First-principles data

Compound & Symmetry & System & Functional & Remark & Result \\
\hline
Ga₃Ag₂Sr & P6/mmm & - & PBEsol & - & density of states N(E) averaged over approximately E_F ± 0.2 eV 0.280 states/eV per atom; VRH shear modulus G 36.15 GPa; VRH Young's modulus 92.36 GPa; elastic constant C11 107.6 GPa; elastic constant C12 46.58 GPa; elastic constant C13 40.78 GPa \\
Sn2GeSi & R3m & - & r2SCAN & - & density of states N(E) averaged over approximately E_F ± 0.2 eV 0.081 states/eV per atom \\
TiC & P6₃/mmc & external pressure of 8 GPa & HSE06 & - & density of states N(E) averaged over approximately E_F ± 0.2 eV 0.166 states/eV per atom; Fermi-surface average of v_F 6.117 10⁵ m/s \\
AgZrSi₂ & P4/nmm & - & HSE06 & - & density of states N(E) averaged over approximately E_F ± 0.2 eV 0.400 states/eV per atom; VRH shear modulus G 77.27 GPa; VRH Young's modulus 192.8 GPa; elastic constant C11 221.0 GPa; elastic constant C12 115.4 GPa; elastic constant C13 77.89 GPa \\
BaNa4Y4 & I4/mmm & - & r2SCAN & - & density of states N(E) averaged over approximately E_F ± 0.2 eV 1.115 states/eV per atom; elastic constant C11 42.67 GPa; elastic constant C12 -0.15 GPa; elastic constant C13 12.59 GPa; elastic constant C33 34.62 GPa; elastic constant C44 10.57 GPa \\
Fe₂Y₄Mg₃ & P2/m & - & PBEsol & - & density of states N(E) averaged over approximately E_F ± 0.2 eV 1.013 states/eV per atom; spin polarisation in the vicinity of the Fermi level -20.84 %; VRH shear modulus G 23.47 GPa; VRH Young's modulus 60.48 GPa; maximum spin magnetic moment on a single atom 1.441 Bohr magnetons; ν_VRH 0.288 \\
AlCu₃Nb & Cmcm & -1.5% uniaxial strain parallel to [001] & r2SCAN & - & density of states N(E) averaged over approximately E_F ± 0.2 eV 0.439 states/eV per atom; strain-induced change in total energy 0.729 meV per atom; uniaxial normal stress (compression negative) -1.305 GPa \\
Nb & - & - & TM & - & density of states N(E) averaged over approximately E_F ± 0.2 eV 1.534 states/eV per atom; Fermi-surface average of v_F 5.550 10⁵ m/s \\
Ti₃SeTe₅ & P3m1 & under +3% shear between [1-100] and [11-20] & mBEEF & - & density of states N(E) averaged over approximately E_F ± 0.2 eV 0.403 states/eV per atom \\
Al₂WTi₂ & P4/mbm & - & PBEsol & - & density of states N(E) averaged over approximately E_F ± 0.2 eV 0.746 states/eV per atom; VRH shear modulus G 58.41 GPa; VRH Young's modulus 155.3 GPa; elastic constant C11 201.4 GPa; elastic constant C12 173.8 GPa; elastic constant C13 118.6 GPa \\
In₂ZnNb₃ & P4/mmm & external pressure of 6 GPa & r2SCAN & doubtful & density of states N(E) averaged over approximately E_F ± 0.2 eV 0.379 states/eV per atom \\
ordered Hf₀.₅Zr₀.₅TiNiRu & P-4m2 & - & rVV10 & - & density of states N(E) averaged over approximately E_F ± 0.2 eV 0.977 states/eV per atom \\
Al₆NiCoPt₂ & Pm & (001)-plane biaxial strain: +3% & WC & - & density of states N(E) averaged over approximately E_F ± 0.2 eV 0.318 states/eV per atom \\
CrPt2 & Cmcm & - & PBEsol & - & density of states N(E) averaged over approximately E_F ± 0.2 eV 1.189 states/eV per atom; spin polarisation in the vicinity of the Fermi level 54.58 %; maximum spin magnetic moment on a single atom 2.214 Bohr magnetons \\
Ni₂Sn₃ & P-3m1 & - & PBEsol & - & density of states N(E) averaged over approximately E_F ± 0.2 eV 0.526 states/eV per atom \\
delta-Al₃Pd₂ & - & under +1.12% shear between [0001] and [11-20] & BLYP & - & density of states N(E) averaged over approximately E_F ± 0.2 eV 0.231 states/eV per atom \\